Calculated properties

Within harmonic transition-state theory on optB88-vdW//rev-vdW-DF2, the reaction AlBrI* → AlI* + Br* on Al-terminated γ-TiAl(110) (remark: the same calculation in rev-vdW-DF2 missed its lab check on barriers) is found to have a log10 k_f(200 °C) in s⁻¹ of 9.5, a log10 k_f(300 °C) in s⁻¹ of 10.0, a log10 k_f(400 °C) in s⁻¹ of 10.3 and a log10 of the backward rate constant in site⁻¹ s⁻¹ at 300 °C and unit coverages of 11.6.

Within ωB97M(2)//PBE0-D3(BJ), the gas-phase reaction WCp2H2 + H2O → WCpH2(OH) + CpH (remark: not checked against measurements) is found to have a reaction enthalpy at 298 K of 174.0 kJ/mol.

O3 adsorbed on hydroxylated rutile SnO2(110), with 4.7 terminal OH and 4.7 bridging OH per nm² (coverage 0.78 per nm², intact) was studied in ωB97M-V//r2SCAN+rVV10 (remark: not checked against measurements; depends on the slab's thickness), where its adsorbate binding energy E_b (more negative = stronger binding) equals -0.24 eV.

Within HISS, interstitial F in non-crystalline Ga2O3 (fluoride site in the -1 state, F bound to 2 Ga (1.89, 2.07 Å), E_F at the CB edge, ref. ½F2) (remark: a learned potential made the glass; not checked against measurements; one site in one model) is found to have an E_f (q = -1) of -4.29 eV.